DFT results

formula  space group  system  method  electron affinity χ [eV]
6H-lead iodide  -  freestanding sheet, 3 layers  PBE0@PBE  3.36
RbZnI3  C2/m  (001) facet, 11.7 Å film  r2SCAN meta-GGA  2.17
BiSbTe3  Pmn21  freestanding sheet, 2 layers  vdW-DF-cx  4.29
zirconium disulfide  -  freestanding sheet  GGA-PBEsol  5.34
MgHgS2  Pmc21  (010) surface, 14.0 Å film  v2-sregTM  4.64
pyroxene-type BiGaO3  -  (001) facet, 5.0 Å film  vdW-DF  2.77
ordered GeSe0.75Te0.25  P21/m  freestanding sheet, 2 layers  rev-vdW-DF2  3.82
Mg2SSe  I-42d  (110) surface, 12.3 Å film  PBEsol+D3(BJ)  3.37
LuSeO3F  P21/m  (100) facet, 8.5 Å film  r²SCAN+rVV10  3.21
Cd3Zn2Se2Te3  Imm2  (100) facet, 6.5 Å film  r²SCAN+rVV10  3.75
Pb3Sn2SeTe4  Imm2  (010) surface, 12.6 Å film  r2SCAN meta-GGA  3.44
Al2NP  Pmc21  (110) facet, 12.0 Å film  DFT-LDA  3.96
Ba2Bi2S5  C2/m  (100) facet, 11.8 Å film  HISS+SOC  2.89
InAlPSb  P3m1  (11-20) surface, 10.6 Å film  GGA-PBEsol  4.02
RbHS  R3m  (11-20) surface, 7.7 Å film  MVS  0.84
MgLa2VO6  R-3  (11-20) facet, 8.3 Å film  r2SCAN meta-GGA  3.58